First-principles data

When PtPd₃Ni₄ intermetallic (I4/mmm) is calculated with optB86b-vdW+SOC, the magnetic moment per atom is 0.51 μB/atom.
We ran r2SCAN on a thin film exposing the (110) face of IrCu intermetallic (~8 Å slab cut parallel to {110} of the tetragonal parent structure, with Ni occupying the outermost Cu sites) and found that its magnetic moment per atom is 0.41 μB/atom.
We ran r2SCAN on the (0 0 1) surface plane of K2NiF4-type Sr₂VO₄ (6.3 Å thick layer) and found that its magnetic moment per atom is 0.14 μB/atom.
We ran LDA+U on K₂NaCuF₆ (potassium sodium copper fluoride) (Fm3̄m) (remark: not the ground state) and found that its magnetic moment per atom is 0.20 μB/atom.
We ran r2SCAN on CoNi₄ intermetallic (I4/m) and found that its magnetic moment per atom is 0.96 μB/atom.
When the (1 0 0) surface plane of Co₂PtNi₄ intermetallic (Imm2) (3.8 Å thick layer) is calculated with r2SCAN, the magnetic moment per atom is 1.15 μB/atom.
We ran HSE06 on a thin film exposing the (101̄0) face of Mn₃Ga intermetallic (≈9 Å thick, Ga → Al substitution at the outermost Ga sites) and found that its magnetic moment per atom is 2.70 μB/atom.
We ran r2SCAN on the (1 0 0) surface plane of CaFeO₂Cl (C2/m) (4.7 Å thick layer) (remark: not the ground state) and found that its magnetic moment per atom is 0.80 μB/atom.
We ran PBEsol on the (112̄0) surface plane of Fe₃CoNi intermetallic (R3m) (7.4 Å thick layer) (remark: not the ground state) and found that its magnetic moment per atom is 2.04 μB/atom.
We ran r2SCAN on MnPdTe₂ (manganese palladium telluride) (R3m) and found that its magnetic moment per atom is 0.94 μB/atom.
We ran PBEsol on the (1 1 0) surface plane of CoNi₅Cu₄ intermetallic (P4/mmm) (3.5 Å thick layer) and found that its magnetic moment per atom is 0.46 μB/atom.
We ran PBEsol on Mn₆Fe₆Pt₂CoNi (I4mm) (remark: doubtful) and found that its magnetic moment per atom is 0.71 μB/atom.
When the (1 0 1) surface plane of SmCo₂Ge₂ (samarium cobalt germanide) (I4/mmm) (7.3 Å thick layer) is calculated with PBEsol, the magnetic moment per atom is 1.18 μB/atom.
When the (110) surface of Ti4RuCoCu2 (P4mm) (6.5 Å film) is calculated with r2SCAN (remark: doubtful), the magnetic moment per atom is 0.09 μB/atom.
We ran r2SCAN on KFeAs (potassium iron arsenide) (P4/nmm) and found that its magnetic moment per atom is 0.67 μB/atom.
When the (11-20) surface of RuRh2Co (R-3m) (7.9 Å film) is calculated with vdW-DF, the magnetic moment per atom is 0.44 μB/atom.
When the (1 1 0) surface plane of FeRhPdZn intermetallic (F4̄3m) (4.2 Å thick layer) is calculated with r2SCAN, the magnetic moment per atom is 1.06 μB/atom.
We ran HSE06 on InCrBF₆ (P1) and found that its magnetic moment per atom is 0.44 μB/atom.
When Ta3TiRu2Rh2Co4Al4 (Fmm2) is calculated with PBEsol, the magnetic moment per atom is 0.21 μB/atom.
When Ti₃Cu₂In₃ intermetallic (P6̄2m) is calculated with PBEsol, the magnetic moment per atom is 0.01 μB/atom.
When the (11-20) surface of ZnMoF6 (R-3) (5.2 Å film) is calculated with r2SCAN+rVV10, the magnetic moment per atom is 0.25 μB/atom.
We ran LDA on Ti₂Pt₃Zn intermetallic (C2/m) and found that its magnetic moment per atom is 0.00 μB/atom.
When L21 PrAu₂In is calculated with PBEsol, the magnetic moment per atom is 0.54 μB/atom.
When Fe2SnF6 (C2/m) is calculated with PBEsol, the magnetic moment per atom is 0.89 μB/atom.